Computed values

Q: What does r2SCAN on r2SCAN+rVV10 geometries give for a surface Zr atom (bonded to 6 O, and to N of the adsorbate; 1.5 Å below the adsorbate-free surface's top heavy atom) beside the adsorbed product of the step O-Zr(C5H5)(NMe2)2* → O-ZrH(C5H5)(NMe2)* + MeN=CH2 (earlier: ZrCp(NMe2)3 binds at O-H and loses NMe2 as HNMe2) on hydroxylated m-ZrO2(-111) slab with 4.5 bridge-bonded OH per nm² of surface (adsorbate coverage of 0.75 per nm²) (remark: the product may have lower forms)?
A: The ground-state QTAIM charge of Zr is 2.65 e and the final-state partial charge on Zr from Bader analysis, including the charge of the core hole is 2.68 e.